Computed values

MoO3 (Cm), gap: G0W0
functional: derived from HSE06, and from the Bethe-Salpeter equation (on r2SCAN's bands, from G0W0's gap), with any spin-orbit correction
lowest bright exciton energy (incl. any SOC shift): 3.41 eV